[DFT (LDA)] Eu2O2S (P-3m1), (10-11) surface, 11.9 Å film: net magnetization = 2.4 Bohr magnetons per atom
[DFT-PBEsol] Fr2NaFeCl6 (Fm-3m), (110) surface, 11.0 Å film: net magnetization = 0.5 Bohr magnetons per atom
[hybrid DFT (HSE06)] UAu2Al2 (Cmme), (110) surface, 4.3 Å film (remark: not the ground state): net magnetization = 0.7 Bohr magnetons per atom
[DFT-PBEsol] RuNiCu (Imm2), (010) surface, 7.2 Å film: net magnetization = 0.4 Bohr magnetons per atom
[HSEsol] monoclinic CaVAs2O8 (C2/m), (100) facet, d_slab = 4.0 Å: net magnetization = 0.1 Bohr magnetons per atom
[HISS] cubic MgV4S8 (F-43m), (001) facet, d_slab = 9.7 Å: net magnetization = 0.5 Bohr magnetons per atom
[PBEsol+SOC] monoclinic FeNi4Al (C2/m), (100) facet, d_slab = 3.8 Å: net magnetization = 0.8 Bohr magnetons per atom
[r²SCAN+rVV10] hexagonal MnNi3 (P6_3/mmc), (0001) facet, d_slab = 4.0 Å: net magnetization = 1.5 Bohr magnetons per atom
[optPBE-vdW] TiCo2P2 (I4/mmm): net magnetization = 0.2 Bohr magnetons per atom
[r²SCAN-L] tetragonal CrFe2Al (P4/mmm): net magnetization = 0.3 Bohr magnetons per atom; vs observed: CrFe2Al (L21, Fm-3m): saturation moment per atom = 0.417 μB (4.2 K)
[DFT (r2SCAN)] Ti2WCo3AlGe2 (Pm): net magnetization = 0.2 Bohr magnetons per atom
[HISS] Ni3Cu (C2/m), (010) surface, 4.9 Å film (remark: doubtful: the run may have ended in a false, metastable or unconverged electronic or spin state): net magnetization = 0.7 Bohr magnetons per atom
[mBEEF] cubic HfFePtAl (F-43m): net magnetization = 0.3 Bohr magnetons per atom
[DFT (r2SCAN)] Nb3Pd, (010) film, ~9 Å thick ({110} of the parent cubic lattice), outermost Nb replaced by V (remark: doubtful): net magnetization = 0.5 Bohr magnetons per atom
[DFT (r2SCAN)] hexagonal CoNiCu2 (P-6m2), (11-20) facet, d_slab = 3.7 Å: net magnetization = 0.7 Bohr magnetons per atom
[rVV10] monoclinic VPt2S4Te2 (C2/m), sheet, layer count 2: net magnetization = 0.1 Bohr magnetons per atom